TlCl (thallium monochloride) (space group I4$_{1}$/amd) | r²SCAN | minimum direct band gap in r2SCAN (starting point of the model) 2.77 eV; vs experimental value: TlCl (CsCl structure, Pm-3m): smallest direct gap 3.41 eV (4.2 K, X6+ to X6-)
Li$_{2}$MgPt (space group F$\bar{4}$3m) | r²SCAN | ΔE$_{f}$ -0.54 eV atom⁻¹